First-principles data

| compound | space group | case | theory | computed band gap [eV] |
|---|---|---|---|---|
| rhombohedral ordered W0.625Mo0.375 | R32, #155 | - | HSE06 | 0.0 |
| K2CuNbS4 | Fddd | - | HSE06 | 3.0 |
| hexagonal NiSn | P6_3/mmc, #194 | - | BEEF-vdW | 0.0 |
| FePd4 | I4/m | (110) surface, 4.3 Å film | PBEsol+DMFT | 0.0 |